Within harmonic transition-state theory on optB88-vdW//rev-vdW-DF2, the reaction Si2H6* → 2 SiH3* on Ru(10-15) precovered with 8.9 O per nm² (1.35 nm² cell) (remark: the same calculation in rev-vdW-DF2 missed its lab check on clean surfaces' barriers; the layer rearranges into a higher form than its reference, and a lower one may exist; the search may have missed a lower arrangement of the layer) is found to have a log10 of the reverse reaction rate per site in s⁻¹ at unit coverages and 300 °C of -10.7 and a log10(reaction probability per collision from the gas) at 300 °C, site blocking by the layer ignored of -0.1.
the reaction Si2H6* → 2 SiH3* on Ni/Si-terminated NiSi(010) (axes b < a < c) was studied in harmonic transition-state theory on optB88-vdW//rev-vdW-DF2 (remark: the same calculation in rev-vdW-DF2 missed its lab check on barriers; a pose with a barely broken bond is lower), where its log10 of the reverse reaction rate per site in s⁻¹ at unit coverages and 300 °C equals 5.7.
Within harmonic transition-state theory on RPBE//rev-vdW-DF2, the reaction Rh(MeCp)(chd)* → Rh(cyclo[C(CH2)CHCHCHCH])(chd)* + H* on Rh(111) (chd: 1,3-cyclohexadiene) (remark: an adsorbate's ring lies on the surface, and has nearly left its metal) is found to have a log10 of the reverse reaction rate per site in s⁻¹ at unit coverages and 300 °C of 0.9.